DFT results

Formula  Space group  System  Method  Remark  Isotropic ¹⁷O hyperfine coupling a [MHz]  Axial ¹⁷O hyperfine coupling b (A∥ = a + 2b) [MHz]  Quadrupole coupling eQVzz/h of ¹⁷O [MHz]  Net spin on the atom (in its Voronoi cell) [electrons]
HfO2  Pca21  W on Hf's site, charge 0, spin 1, about C1 symmetry, nucleus: O with 1 W at 2.04 Å and 2 Hf at 2.13 to 2.14 Å, 2.04 Å from the atom with the most spin  PBEsol on HSE06 geometries  the electron may be partly the host's own  2.81  2.28  2.63  0.084
α-Al2O3  -  zinc at the aluminum position adjacent to yttrium at the aluminum position, charge 0, spin 1/2, about C1 symmetry, nucleus: O with 3 Al at 1.87 to 1.98 Å, with the most spin  PBEsol on HSE06 geometries  -  -26.7  -78.2  -7.11  0.491